Calculated properties

Q: What does GGA-PBEsol give for Ba3Si6N4O9 in P3, No. 143 (remark: doubtful)?
A: The direction-averaged hole mass m_h (harmonic mean) is 4.980 m0.

Q: What does GGA-PBEsol give for Cd3SSe2 in Cm, No. 8 (-1% [001] uniaxial strain)?
A: The direction-averaged hole mass m_h (harmonic mean) is 0.235 m0, the energy relative to the unstrained structure is 0.568 meV per atom and the uniaxial stress (tension positive) is -0.587 GPa.